compound, space group, case, method, remark, result
Al1 Ta1, P4/mmm, -, rSCAN, doubtful, DOS within ~0.2 eV of EF 0.379 states/eV per atom
Co7 Ge6 Zr4, Im-3m, -, DFT (PBE), -, volume per atom 14.4 Å^3/atom
wurtzite CdTe, P63mc, +1.5% uniaxial strain parallel to [1-100], r2SCAN meta-GGA, -, total energy per atom referenced to zero strain 0.835 meV/atom; longitudinal stress in uniaxial tension (+) or compression (−) 0.590 GPa
ordered Hf0.25Ti0.75O2, Immm, -, SevenNet-l3i5 (machine-learned potential), -, ΔE relative to the Cmmm configuration 2.108 meV/atom
SnF2Br2, Cmmm, +1.2% biaxial strain in the (010) plane, r²SCAN+D3(BJ), -, volume per atom 28.2 Å^3/atom
Pt3Ag2Cu7, P-4m2, -, r2SCAN meta-GGA, -, DOS within ~0.4 eV of EF 0.353 states/eV per atom
Li2 O6 Ta1 V1, R3, -, CHGNet 0.3.0+D3(BJ) (machine-learned potential), -, volume per atom 10.4 Å^3/atom
B1 In5 N6, R3, -, r2SCAN meta-GGA, -, CBM effective mass 0.06 m0
In2AlP3, P3m1, +0.8% uniaxial strain along [0001], PET-MAD-S 1.6+D3(BJ) (machine-learned potential), -, volume per atom 23.7 Å^3/atom
Fe1 Mn1 Ni1 Pd1, Pmmm, cell parameters taken from FePtPdNi, DFT (PBEsol), -, calculated band gap Eg 0.00 eV
ordered Sn0.25Si0.25Ge0.5, P3m1, "+3.6% [1-100] uniaxial strain, lateral dimensions fixed", DFT (PBE), -, total energy per atom referenced to zero strain 10.32 meV/atom; longitudinal stress in uniaxial tension (+) or compression (−) 3.588 GPa
ordered CdSe0.5Te0.5, R3m, +2.4% (0001) biaxial strain, DFT (PBE), without LO-TO splitting, ω_max(Γ) 161 1/cm